Simulation summary

At the LDA level, a sheet of Zr2TiSe3Te3 (space group Cm) (1 layer) shows a density of electronic states g(E) within roughly 0.2 eV on either side of the Fermi level of 0.286 states/eV per atom.
At the HSE level, a (110) slab of V4WRu intermetallic (about 8 Å thick, with osmium in place of the outermost ruthenium) shows a density of electronic states g(E) within roughly 0.2 eV on either side of the Fermi level of 0.619 states/eV per atom.
At the r2SCAN+D3(BJ) level, Sb2Ga2STeSe4 (space group Cm) shows a ΔEf of -0.4 eV/atom.
According to OFR2, a Nb-on-Cu substitution in wurtz-stannite Cu2MgS4Si (1 in every 8 substituted) has a net spin magnetisation per cell of 4 Bohr magnetons and a maximum local spin moment of 2.041 Bohr magnetons.